DFT results

1. Cs<sub>2</sub>RbBiF<sub>6</sub> (P2<sub>1</sub>/c): r2SCAN theoretical smallest valence-to-conduction band separation at the same k-point 5.56 eV
2. Li<sub>2</sub>LuCuCl<sub>6</sub> (P-31c): HSE06 theoretical smallest valence-to-conduction band separation at the same k-point 4.77 eV
3. CrWSi<sub>4</sub>N<sub>8</sub> (Pm): HSE06 theoretical smallest valence-to-conduction band separation at the same k-point 2.22 eV
4. Ar2NaSbF6 (Fm-3m): HSE06 theoretical smallest valence-to-conduction band separation at the same k-point 7.36 eV
5. Li<sub>2</sub>ZnAl<sub>2</sub>S<sub>5</sub> (P2<sub>1</sub>): r²SCANh theoretical smallest valence-to-conduction band separation at the same k-point 4.81 eV, mass density 2.47 g cm⁻³, energy above the convex hull of competing phases 25 meV atom⁻¹
6. Rb<sub>2</sub>CuAuBr<sub>6</sub> (I4/mmm): HSE06 theoretical smallest valence-to-conduction band separation at the same k-point 0.77 eV
7. AgNbS<sub>2</sub> (P6<sub>3</sub>/mmc): HSE06 theoretical smallest valence-to-conduction band separation at the same k-point 0.97 eV
8. Cs<sub>2</sub>AuF<sub>5</sub> (P4/mmm): r²SCAN+rVV10 theoretical smallest valence-to-conduction band separation at the same k-point 0.74 eV
9. NaReO4 (I41/amd): HSE06 theoretical smallest valence-to-conduction band separation at the same k-point 5.61 eV
10. Sc2PdHgSn2 (R3m): HSE06 theoretical smallest valence-to-conduction band separation at the same k-point 1.23 eV, mass density 7.70 g cm⁻³, energy above the convex hull of competing phases -32 meV atom⁻¹
11. YBiO<sub>2</sub>Br<sub>2</sub> (P4mm): HSE06 theoretical smallest valence-to-conduction band separation at the same k-point 3.78 eV
12. KScSn<sub>2</sub>S<sub>6</sub> (C2/m): HSE06 theoretical smallest valence-to-conduction band separation at the same k-point 2.54 eV
13. chlorine trifluoride (Imm2): HSE06 theoretical smallest valence-to-conduction band separation at the same k-point 4.41 eV
14. PrSbTe (Pnma): PBE (remark: 4f levels left out) theoretical smallest valence-to-conduction band separation at the same k-point 0.44 eV
15. Ru<sub>2</sub>TiSi (Fm-3m): r2SCAN theoretical smallest valence-to-conduction band separation at the same k-point 0.70 eV
16. lutetium orthoniobate (P2/c): r²SCANh theoretical smallest valence-to-conduction band separation at the same k-point 5.03 eV, mass density 7.84 g cm⁻³, energy above the convex hull of competing phases -102 meV atom⁻¹